{"compound": "delafossite copper scandium oxide", "space_group": "R-3m, No. 166", "system": "temperature: 300", "method": "r2SCAN", "maximum directional lattice thermal conductivity at 300 K from the Boltzmann transport equation with r2SCAN [W/m·K]": 29.94, "lowest directional κL at 300 K (r2SCAN, phonon BTE) [W/m·K]": 19.37, "r2SCAN Boltzmann-transport lattice thermal conductivity anisotropy (highest/lowest direction) at 300 K": 1.55, "isotopically pure average lattice thermal conductivity at 300 K (r2SCAN, BTE) [W/m·K]": 23.35, "average relative linewidth ⟨Γ/ω⟩ at 300 K from the r2SCAN phonon Boltzmann equation [%]": 1.6, "fraction of the phonon thermal conductivity carried by interband tunneling at 300 K (r2SCAN BTE) [%]": 1}